HSE06 at r²SCAN's lattice predicts that interstitial C in C in Fd-3m (charge +1, D2 but nearly D2d symmetry) has a shortest C–C bond length at the defect of 1.280 Å.
HSE06 ΔSCF on r²SCAN+rVV10 geometries gives a surface O atom (bonded to H and Hf, and to Mo of the adsorbate; accepting an H bond from O; 0.1 Å above the adsorbate-free surface's top heavy atom) beside intact adsorbed Mo(NtBu)2(NMe2)2 on surface-hydroxylated m-HfO2(-111) (2.3 OH_t and 2.3 OH_br per nm²) (adsorbate coverage of 0.57 per nm²) (remark: its lab check passed, but had no case like this) an O 1s core ionization energy (relative to the vacuum level of the surface with no adsorbate, calibrated using one experimental peak) of 536.33 eV and an O 1s chemical shift referenced to the substrate's own O 1s line of 1.14 eV.
harmonic transition-state theory on r²SCAN+rVV10//rev-vdW-DF2 gives cleavage of SiH3CH3* into SiH2CH3* and H* on CsCl-structured RuSi(110) with Ru/Si termination and 13.4 preadsorbed O per nm² (surface cell area 0.97 nm²) (remark: the same calculation in rev-vdW-DF2 missed its lab check on clean surfaces' barriers; the layer has a lower arrangement that the search missed; the surface itself rearranges; counts from the reactant's rearranged layer; the top may be too high, as its layer is in a higher form than the reactant's; may include a further rebuilding of the surface; the barrier may be too low, as DFT didn't follow the whole path) a log10(sr) at 300 °C, with sr the reactive sticking coefficient without blocking by the layer of -13.2.
r²SCAN with half a core hole gives an O atom (neighbours Ga at 1.88 Å (which has 4 O), Ga at 1.88 Å (4 O), Ga at 1.89 Å (5 O)) in a-In–Ga–Zn–O with cation ratio In:Ga:Zn = 2:3:1 (no defects, quench #3, broadening = 1 eV, energy calibrated to expt. ZnO peak) (remark: not checked against measurements; a learned potential made the glass) an O K-edge absorption cross section at the 1st of 2 peaks of 1.20 Mb and an O K-edge absorption cross section at the 2nd of 2 peaks of 1.24 Mb.
r²SCAN+rVV10 gives the reaction La-O + CH3OH → La-OCH3 + H-O of one molecule with one La-O bond in La2O3 with an amorphous structure (after reaction at a representative 2.48 Å La–O bond, attacked La with 7 O neighbours, leaving O with 4 La at 93°, 98°, 103° to the bond) (remark: a learned potential made the glass; other bonds change too; the molecule falls apart with no barrier; the attacked bond doesn't fully break) a net Bader charge of the lanthanum atom under attack of 2.06 e, a leaving O Bader charge of -1.36 e, a Bader charge on the O atom of the molecule of -1.25 e and an atoms-in-molecules (AIM) net charge of the transferred hydrogen of 0.58 e.
DFT (r2SCAN) gives an unsupported (112) film with a thickness of 3.04 nm, made of TaP (tantalum phosphide) in I4_1md (Ta-terminated upper face, dissimilar lower face, 28 atomic layers) (remark: not checked against measurements; magnetic here, unlike the bulk, perhaps spuriously) an excess energy with respect to bulk at 0 K of 0.152 eV/atom and an excess energy normalized by the nominal surface area at 0 K of 2.35 J/m2.
r²SCAN+rVV10 predicts that a C atom (bonded to 3 H and C) of intact adsorbed EtCOOH on Co(0001) (clean surface) (adsorbate coverage of 1.19 per nm²) has a C-H bond distance of 1.09 Å, an interatomic distance between bonded C atoms of 1.52 Å and a height z (z = 0 at the top heavy atom of the adsorbate-free surface) of 3.7 Å.
r²SCAN on r²SCAN+rVV10 geometries predicts that a C atom (bonded to 3 H and B; C-B 1.61 Å) of intact adsorbed BMe3 on clean α-Al2O3(0001) (adsorbate coverage of 0.73 per nm²) has a ground-state q_Bader(C) of -0.56 e, a q_Bader(C) with the core hole (hole charge included) of -1.30 e and a number of electrons gained by the adsorbate on core-hole formation from Bader analysis, which overestimates the charge transfer of 0.13.
RPBE on r²SCAN geometries predicts that an extra Nb atom in amorphous TiSi (relaxed from the largest voids, mean over sites) (remark: not checked against measurements; a learned potential made the glass) has an E_sol (ref. bulk Nb) of -0.02 eV.
r²SCAN with HSE06 band edges predicts that a substitutional tungsten impurity at the gallium site (W_Ga) in ordered Ga0.875Al0.125As in F-43m (ordered compound, not a random alloy, Wyckoff site 4a, 4 × As at d_avg = 2.46 Å) has a highest stable defect charge state of 1 e and a lowest charge state that is stable of -1 e.
hybrid DFT (HSE06) gives an O vacancy holding one H in amorphous In-Al oxide (In:Al = 2:1) (averaged over sites) (remark: a learned potential made the glass; not checked against measurements) a lowest activation energy for one-step transfer of H from metal to oxygen forming OH, charge +1 of 1.10 eV.
ωB97M-V/SMD//B3LYP-D4 predicts that splitting of Si(OH)3–CH3 (a cluster mimicking low-k organosilica) at the Si–C bond by HF under aqueous conditions (cluster-continuum, 1 added explicit waters, etchant at 1 M, addition–elimination via an adduct) (remark: this method missed its lab check; the change with temperature is unreliable) has a maximum Gibbs energy rise from the reactants or any minimum to a later transition state at 80 °C of 171.7 kJ mol⁻¹ and a log10(k_Eyring/s⁻¹) per bond at 80 °C with 1 mol/L etchant of -12.5.
r²SCAN+rVV10 predicts that the reaction La(OCH3)* + Cl* + CH3OH(g) → La(OCH3)2* + HCl(g) at a top La atom (originally bonded to 8 Cl) on LaCl3(10-10) (1.96 nm² cell) (remark: not checked against measurements) has a reaction energy of the ligand uptake step of 0.46 eV.
r²SCAN+rVV10 predicts that an N atom (bonded to 2 C and In; accepting an H bond from O) of intact adsorbed In(NMe2)3 on amorphous InGaZnO4 with 6.9 OH groups/nm² (adsorbate coverage of 0.86 per nm²) (remark: one small patch, and a learned potential made the glass; the surface is metastable, as it has a lower form) has a shortest N–C bond of 1.46 Å, a longest N-C bond distance of 1.47 Å, a N-In bond distance of 2.09 Å, a length of the hydrogen bond accepted from oxygen, measured between H and the acceptor of 1.60 Å and a height z (z = 0 at the top heavy atom of the adsorbate-free surface) of 0.6 Å.
r²SCAN on HSE06 geometries predicts that Nb on Zr's site next to Si on Zr's site in monoclinic ZrO2 in P21/c (charge 0, spin 1/2, about C1 symmetry, nucleus: Si with 4 O at 1.64 to 1.72 Å, part of the defect, 3.8 Å from the atom with the most spin) (remark: the isotropic part lacks core polarization) has an isotropic hyperfine interaction with the ²⁹Si nucleus of -3.52 MHz and an axial component b of the ²⁹Si hyperfine tensor (A∥ = a + 2b) of -0.39 MHz.
PBEsol on r²SCAN geometries predicts that La on Ti's site in amorphous Ti47N33O20 (mean over sites) (remark: not checked against measurements; a learned potential made the glass) has an E_sub with μ_La and μ_Ti set to the bulk elements of 2.09 eV.